DFT results

At the r²SCAN with HSE06 band edges level, the strontium vacancy in Ba₃SrSb₂O₉ in P-1 (at (0, 0, 0.5) on the 1b Wyckoff position) shows a unpaired electrons (charge +4) of 0.00, a unpaired electrons (charge +3) of 1, a unpaired electrons (charge +2) of 2, a unpaired electrons (charge +1) of 1, a unpaired electrons (charge 0) of 0.00 and a unpaired electrons (charge -1) of 1. At the DFT-HSE06 level, N on O's site in ZnSO4 in Pnma (site 4c at 0.35 0.25 0.45) (remark: By its imaginary polar vibration the perfect crystal would distort at 0 K, and these numbers are for the undistorted form) shows a transition level above valence band (+1/0) of 0.80 eV, a transition level below conduction band (+1/0) of 5.43 eV, a transition level above valence band (0/-1) of 2.22 eV and a transition level below conduction band (0/-1) of 4.01 eV. According to DFT-r2SCAN, a (211)-oriented surface of Ta₆SnSb in Pm-3 (terminated by 2 Ta, with Ta₂SnSb beneath) has a work function of 3.90 eV. According to DFT-HSE06, Kᵢ diffusion in zincblende BAs (1+ charge state) (remark: this method missed its lab check) has a migration barrier (in all three dimensions) of 1.36 eV.